When AlCoIrMn (P4222, tetragonal) is calculated with r2SCAN meta-GGA, the electronic density of states near the Fermi level (within about 0.4 eV) is 0.638 states/eV per atom, the spin polarisation near the Fermi level is 19.07 %, the max. atomic spin moment ms is 3.592 Bohr magnetons and the energy relative to the F-43m ordering is 25.76 meV/atom.
We ran DFT-LDA on Hf2Co3Ge (P63/mmc) and found that its electronic density of states near the Fermi level (within about 0.4 eV) is 0.914 states/eV per atom.